CH3 adsorbed on Ru(10-15) precovered with 8.9 O per nm² (1.35 nm² cell) was studied in rev-vdW-DF2 (remark: the layer rearranges into a higher form than its reference, and a lower one may exist; the search may have missed a lower arrangement of the layer), where its closest C(ads)–Ru(surf) contact equals 2.14 Å and its length of the longest C-H bond within the adsorbed species equals 1.13 Å.

the reactant complex of the gas-phase insertion TaBr5 + SiHCl → Ta(SiHBrCl)Br4 (singlet) was studied in ωB97X-D3(BJ), where its molar entropy at 298 K and 1 bar referenced to the isolated reactants equals -165.3 J/(mol K), its r(Ta–H) for the extra bond linking the two reactants equals 1.92 Å, its Ta-H Mayer bond order (extra bond between the reactants) equals 0.42 and its sum of Hirshfeld charges on the atoms of the first reactant equals 0.07 e.

Within r2SCAN+rVV10, one HF molecule in silicon-rich hydrogenated amorphous silicon nitride (SiN:H) with 13% H (modelled as Si52N56H16) (at one cell's lowest site, centred 1.1 Å from the nearest atom of the undisturbed glass, closest contact H to N 1.57 Å, at rest) (remark: the glass is a bond-switching model; for the intact gas, which may also react with the glass) is found to have a highest harmonic vibrational wavenumber of the guest in the rigid glass of 2590 cm-1, a harmonic vibrational frequency of the guest's 2nd highest mode with the glass atoms frozen of 1000 cm-1, a harmonic vibrational frequency of the guest's 3rd highest mode with the glass atoms frozen of 980 cm-1, a 4th highest harmonic frequency of the guest (host atoms fixed) of 270 cm-1, a 5th highest harmonic frequency of the guest (host atoms fixed) of 150 cm-1 and a 6th highest harmonic frequency of the guest (host atoms fixed) of 90 cm-1.

Within r2SCAN+rVV10, RP Ba3Hf2O7 ((001) orientation, film under -2% biaxial strain, in Ccce) (remark: not checked against measurements; its symmetry isn't settled) is found to have an effective coordination number of Hf of 5.9, a Δr_max(Hf) from the ideal site of 0.02 Å and a Δr_max(O) from the ideal site of 0.05 Å.

the H2O2 + Sn(OH)(OSnOH) reaction yielding Sn(OH)(OOH) + Sn(OH)2 in water (1 molar in pure water, molecules treated as undissociated, explicit solvent omitted) was studied in ωB97M-V/C-PCM//B3LYP-D4 (remark: checked against only a few measurements), where its reaction Gibbs energy ΔrG at 25 °C equals 10.5 kJ mol⁻¹.

Within r2SCAN+rVV10, the reaction AsH3(g) + CH3* → AsH2* + CH4(g) (exchange with a surface group; the molecule's H atom bonds to the surface group's C atom, and the rest of the molecule stays on the surface) at a surface Ga atom on otherwise clean GaP(110) surface (adsorbate on an adjacent P: H, cell area: 1.25 nm²) is found to have a saddle-point distance R(H···C) of the bond formed in the reaction of 1.44 Å, a TS bond length of the scissile As-H bond of 1.81 Å, a TS bond length of the scissile Ga-C bond of 2.15 Å and a lower bound on the imaginary barrier frequency ω‡ of 1127 cm-1.

Within RPBE//r2SCAN+rVV10, the reaction O-H* + WF6 → O-WF5* + HF (first ligand exchange) on monoclinic ZrO2(001) bearing 7.5 bridging OH per nm² (hydroxylated) (A_cell = 1.07 nm²) (remark: not checked against measurements) is found to have an E_ads before reaction (negative = bound) of 0.28 eV, a ΔE from infinitely separated reactants to infinitely separated products of 0.08 eV, a reaction energy from isolated reactants to adsorbed products (before desorption) of -0.12 eV and an energy of desorption of the volatile reaction product of 0.21 eV.

Within HSE06, N on O's site with added H near the interface of amorphous Al2O3 on amorphous In3GaZn2O8 (2.4 Å into the amorphous In3GaZn2O8 from interface 1) (remark: one site in one model; the passivant doesn't stay bonded at the defect) is found to have a net spin magnetic moment in charge state +1 of 1 Bohr magnetons and a Hirshfeld spin on the main spin-bearing atom, N, q = +1 of 0.77 Bohr magnetons.

Within LAK on r2SCAN geometries, an O atom (of a hydroxyl; neighbours Ga at 1.96 Å (which has 5 O), Ga at 1.99 Å (5 O); H at 0.988 Å; 0.99 Å from the defect) at interstitial H (charge -1; as a hydroxyl; nearest metals Ga at 2.4 Å, Ga at 2.6 Å, Ga at 2.6 Å, Ga at 2.7 Å and Ga at 2.8 Å) in amorphous form of Ga2O3 (remark: such values missed their lab check; a learned potential made the glass; metals trap two of the electrons; includes a lasting rearrangement of the glass) is found to have a ¹⁷O quadrupole coupling C_Q (eQV_zz/h) of -5.07 MHz and an asymmetry parameter η of the electric field gradient tensor of 0.71.

A Co(Ti) center in rutile TiO2 (charge 0, spin 1/2, about C1 symmetry, nucleus: Co with 6 O at 1.85 to 1.91 Å, part of the defect and with the most spin) was studied in PBEsol on HSE06 geometries (remark: not checked against measurements; a lower, rearranged state exists), where its cobalt-59 electric quadrupole coupling constant eQV_zz/h equals -100 MHz.

The recoil ejection of W from the surface of clean W(110) + 21.2 H/nm² (kick along the outward normal to the W atom, which has 10 W-W and 4 W-H bonds to the surface and lies 1.21 Å below the highest atom, 0.85 nm² cell at 0 K, one trajectory after a recoil of 10.82 eV, the departing fragment being the kicked atoms with any ligands that hung on them, less any that have broken away) was studied in r2SCAN molecular dynamics, where its sphere-projected magnetic moment of the leaving fragment at 216.29 fs equals 1.89 Bohr magnetons, its sphere-projected magnetic moment of the leaving fragment at 308.64 fs equals 1.84 Bohr magnetons, its sphere-projected magnetic moment of the leaving fragment at 387.36 fs equals 1.86 Bohr magnetons and its sphere-projected magnetic moment of the leaving fragment at 468.47 fs equals 1.92 Bohr magnetons.

polar orthorhombic (Pca21) Hf0.75Zr0.25O2 with Ti on 6.25% of the cation sites (unstressed, one Hf23Zr7Ti2O64 SQS, +P to −P along the lowest unconstrained path located, 32 f.u. switched) was studied in LDA (remark: not checked against measurements), where its switching barrier Eb equals 54.9 meV per formula unit.

Within PBE0-D3(BJ)/SMD//B3LYP-D4, the aqueous cleavage of the Ge-Ge bond of Ge(OH)2-Ge on an edge of a ten-atom cage cut from germanium and capped with H, as on a (100) face (a cluster model of germanium) by F⁻ (3 added explicit waters, c(etchant) = 1 mol/L, along the associative path) (remark: this method missed its lab check; the change with temperature is unreliable; ωB97M-V's barriers for Ge and SiGe are far above those from measured etch rates) is found to have a log10(k_Eyring/s⁻¹) per bond at 80 °C with 1 mol/L etchant of -6.4.

Within HSE06 on r2SCAN geometries, a Ga atom (bonded to 5 O; to 4 O without the defect; 3.49 Å from the defect) at interstitial H (charge +1; as a hydroxyl; nearest metals Zn at 2.3 Å, Zn at 2.4 Å, Ga at 2.4 Å, Ga at 2.5 Å and In at 3.0 Å) in amorphous phase of In-Ga-Zn-O with 2:3:1 cation stoichiometry (remark: such values missed their lab check; a learned potential made the glass) is found to have a ⁷¹Ga NMR quadrupolar coupling parameter C_Q of 15.4 MHz.

A Ga atom (neighbours O at 1.79, 1.82, 1.83 and 1.85 Å; nearest metal Ga at 2.91 Å; 4.41 Å from the defect) at an O vacancy holding one H (charge 0; as H on metal; the missing O was bonded to 2 In and 1 Ga; nearest metals Ga at 1.8 Å, In at 2.3 Å, Zn at 2.9 Å, In at 3.0 Å and Ga at 3.1 Å) in a-InGaZnO4 at a low density of 4.75 g/cm³ was studied in HSE06 on r2SCAN geometries (remark: a learned potential made the glass; this form is never the stable one in HSE06), where its Ns↑ − Ns↓ in the atom's PAW sphere equals 0.004 electrons, its p spin population ρp inside the atom's PAW sphere equals 0.005 electrons and its on-site d spin population (PAW sphere) equals 0.001 electrons.

Within r2SCAN, a Zn atom (bonded to 4 O at 1.94 to 2.10 Å) in amorphous In-Zn oxide (In:Zn = 2:1) (defect-free, quenched sample 3) (remark: such values missed their lab check; a learned potential made the glass) is found to have a QCC C_Q for Zn-67 of 41.6 MHz and an asymmetry parameter η of the electric field gradient tensor of 0.47.

A C atom (bonded to O and 2 C; one of 2 alike) of intact adsorbed acetylacetone (enol) on bare In0.5Ga0.5As(110) (coverage 0.69 per nm²) was studied in r2SCAN ΔSCF on r2SCAN+rVV10 geometries (remark: its lab check passed, but had no case like this; the alloy is an ordered stand-in; less sure, as electrons probably drifted into a level that the hole pulls down), where its C 1s core-level binding energy (CLBE, from the surface's pre-adsorption vacuum level, aligned to one measured peak) equals 291.79 eV.

Within r2SCAN+rVV10//rev-vdW-DF2, ScCl3* on Al/Sc-terminated Al3Sc(111) precovered with 3.4 CH3CH(CH2)CH3/nm² (slab cell with a surface area of 1.16 nm²) (remark: the same calculation in rev-vdW-DF2 missed its lab check on clean surfaces; the layer rearranges into a higher form than its reference, and a lower one may exist) is found to have an adsorption energy (negative values indicate binding) of -1.52 eV and an adsorption energy penalty vs. the clean surface (positive = weaker binding) of 1.60 eV.

Within PBEsol on HSE06 geometries, a pair made of vanadium substituting for silicon and sulfur substituting for carbon in 4H-SiC (4H polytype, charge 0, spin 3/2, on the quasi-cubic site of C and the quasi-cubic site of Si, about Cs symmetry, nucleus: C with 3 Si at 1.81 to 1.83 Å and 1 V at 2.04 Å, 2.04 Å from the atom with the most spin, mean of 2 alike) is found to have a ¹³C isotropic hyperfine parameter a_iso of -6.69 MHz, a b(¹³C) (where A∥ = a + 2b) of -0.97 MHz and a N↑ − N↓ in the atom's Voronoi cell of 0.047 electrons.

Within HSE06, N on O's site in amorphous Ga-Zn oxide (Ga:Zn = 1:1) (mean over 6 sites with 2 Ga + 1 Zn around the defect's anion, Fermi level at the conduction band minimum, against ½N2 and ½O2) (remark: a learned potential made the glass; not checked against measurements, and a related check on crystals missed; a single hole may be bound too weakly) is found to have an E_form, charge state 0 of 4.48 eV.

A Zn atom (bonded to 4 O; 2.58 Å from the defect) at an O vacancy (charge +2; the missing O was bonded to 4 Zn; nearest metals Zn at 2.5 Å, Zn at 2.6 Å, Zn at 2.6 Å, Zn at 2.9 Å and Zn at 3.0 Å) in amorphous phase of In-Ga-Zn-O with 5:1:6 cation stoichiometry was studied in HSE06 on r2SCAN geometries (remark: such values missed their lab check; a learned potential made the glass), where its QCC C_Q for Zn-67 equals 34.0 MHz.

A Ga atom (bonded to 4 O; 2.83 Å from the defect) at an O vacancy (charge +2; the missing O was bonded to 2 Ga and 1 Zn; nearest metals Zn at 1.9 Å, Ga at 2.5 Å, Ga at 2.8 Å, Ga at 2.8 Å and Ga at 3.2 Å) in amorphous Ga-Zn oxide (Ga:Zn = 2:1) was studied in r2SCAN (remark: such values missed their lab check; a learned potential made the glass), where its ⁷¹Ga NMR quadrupolar coupling parameter C_Q equals -11.7 MHz and its asymmetry parameter η of the electric field gradient tensor equals 0.62.

Within binary-encounter-Bethe (BEB) theory on G0W0 levels//ωB97X-D3(BJ), gaseous BCl3(PMe3) (name: trichloro(trimethylphosphine)boron) (remark: not checked against measurements) is found to have a total ionisation cross section σ_ion for 10 eV electrons of 0.00402 Å², a total ionisation cross section σ_ion for 12 eV electrons of 1.01 Å², a total ionisation cross section σ_ion for 15 eV electrons of 3.89 Å², a total ionisation cross section σ_ion for 20 eV electrons of 9.91 Å², a total ionisation cross section σ_ion for 30 eV electrons of 18.3 Å² and a total ionisation cross section σ_ion for 50 eV electrons of 24.7 Å².

A Cl atom (bonded to Si; accepting an H bond from N; one of 2 alike) of intact adsorbed SiH2Cl2 on AlN(10-10), with one NH2 on each top Al and one H on each top N (coverage 1.08 per nm²) was studied in PBEsol ΔSCF on r2SCAN+rVV10 geometries (remark: not checked against measurements; partly dissociated, with a bond stretched by over 18%), where its Cl 2p3/2 XPS chemical shift referenced to the Cl atom bonded to Si in the free SiH2Cl2 molecule equals -4.72 eV.